First-principles data

| compound | symmetry | case | theory | refractive index n of the film at 193 nm | thin-film extinction coefficient (k) at λ = 193 nm |
|---|---|---|---|---|---|
| CoRuSi2 | P21, No. 4 | gap: own, wavelength: 193, period: 100, width: 30, height: 150 | r2SCAN, with independent particles | 2.80 | 2.35 |
| ClOSb | R-3, No. 148 | gap: HSE06, wavelength: 193, period: 100, width: 30, height: 150 | r2SCAN with the gap of HSE06, with independent particles | 2.19 | 1.39 |
| GaGeNbO6 | I-4 | gap: HSE06, wavelength: 193, period: 100, width: 30, height: 150 | r2SCAN with the gap of HSE06, with independent particles | 2.24 | 1.11 |
| CaO4Sb2 | C2/m, No. 12 | gap: HSE06, wavelength: 193, period: 100, width: 30, height: 150 | r2SCAN with the gap of HSE06, with independent particles | 2.20 | 0.99 |
| KNaGdScS4 | P2/m | gap: own, wavelength: 193, period: 100, width: 30, height: 150 | r2SCAN with the gap of VASP's r2SCAN, with independent particles | 2.03 | 1.28 |
| As2O2S | P1, No. 1 | gap: own, wavelength: 193, period: 100, width: 30, height: 150 | r2SCAN+rVV10, with independent particles | 2.09 | 1.29 |
| AlI5Te2Y2 | C2/m, No. 12 | gap: HSE06, wavelength: 193, period: 100, width: 30, height: 150 | r2SCAN with the gap of HSE06, with independent particles | 2.25 | 1.34 |
| Cu3HfO4 | C2/m, No. 12 | gap: HSE06, wavelength: 193, period: 100, width: 30, height: 150 | r2SCAN with the gap of HSE06, with independent particles | 1.86 | 1.21 |
| C2Cl2Hf2NSc2 | P-3m1, No. 164 | gap: HSE06, wavelength: 193, period: 100, width: 30, height: 150 | r2SCAN, with independent particles | 2.27 | 1.44 |
| Al3NbO20Ta2Ti4 | Cm, No. 8 | gap: HSE06, wavelength: 193, period: 100, width: 28, height: 150 | r2SCAN with the gap of HSE06, with independent particles | 2.18 | 1.18 |
| Cu2O7V2 | P21/c, No. 14 | gap: HSE06, wavelength: 193, period: 100, width: 27, height: 150 | r2SCAN+U with the gap of HSE06, with independent particles | 2.25 | 1.18 |
| Ca5MgN8O2Zn8 | P63mc, No. 186 | gap: own, wavelength: 193, period: 100, width: 30, height: 150 | r2SCAN, with independent particles | 2.07 | 1.21 |
| Fe5TiO9 | P3c1 | gap: HSE06, wavelength: 193, period: 100, width: 30, height: 150 | r2SCAN, with independent particles | 1.63 | 1.37 |
| Mg5HfTa2N8 | P-1 | gap: HSE06, wavelength: 193, period: 100, width: 30, height: 150 | r2SCAN with the gap of HSE06, with independent particles | 2.28 | 1.05 |
| Cu2Te2V | R-3m, No. 166 | gap: own, wavelength: 193, period: 100, width: 30, height: 150 | r2SCAN+rVV10, with independent particles | 2.18 | 2.41 |
| tetragonal Si2W | - | gap: HSE06, wavelength: 193, period: 100, width: 30, height: 150 | r2SCAN, with independent particles | 2.77 | 3.60 |
| GdNa2Se4Y | R-3m, No. 166 | gap: HSE06, wavelength: 193, period: 100, width: 30, height: 150 | r2SCAN with the gap of HSE06, with independent particles | 2.55 | 1.62 |
| CrInN11OSn3Zn7 | Pmn21, No. 31 | gap: HSE06, wavelength: 193, period: 100, width: 30, height: 150 | r2SCAN with the gap of HSE06, with independent particles | 2.20 | 1.17 |
| O4PTl3 | P63, No. 173 | gap: HSE06, wavelength: 193, period: 100, width: 30, height: 150 | r2SCAN with the gap of HSE06, with independent particles | 1.85 | 1.32 |
| Br3CdITeZn2 | Imm2, No. 44 | gap: G0W0, wavelength: 193, period: 100, width: 30, height: 150 | r2SCAN with the gap of G0W0 from r2SCAN, with independent particles | 2.51 | 1.01 |
| F2Gd2O4TeY2 | I4/mmm, No. 139 | gap: HSE06, wavelength: 193, period: 100, width: 30, height: 150 | r2SCAN with the gap of HSE06, with independent particles | 2.29 | 1.27 |
| BiIO2Sr | Pnma, No. 62 | gap: HSE06, wavelength: 193, period: 100, width: 30, height: 150 | r2SCAN+rVV10 with the gap of HSE06, with independent particles | 2.34 | 1.34 |
| Ca3N4OZn4 | R-3m, No. 166 | gap: G0W0, wavelength: 193, period: 100, width: 30, height: 150 | r2SCAN with the gap of G0W0 from r2SCAN, with independent particles | 2.32 | 1.21 |
| BrO2SbSr | Cmcm, No. 63 | gap: HSE06, wavelength: 193, period: 100, width: 30, height: 150 | r2SCAN with the gap of HSE06, with independent particles | 2.59 | 0.90 |
| BrCa2ITe | R3m, No. 160 | gap: HSE06, wavelength: 193, period: 100, width: 30, height: 150 | r2SCAN+rVV10 with the gap of HSE06, with independent particles | 2.53 | 1.38 |
| hematite (Fe2O3) | - | gap: G0W0, wavelength: 193, period: 100, width: 30, height: 150 | r2SCAN with the gap of VASP's G0W0 from r2SCAN, with independent particles | 1.62 | 1.66 |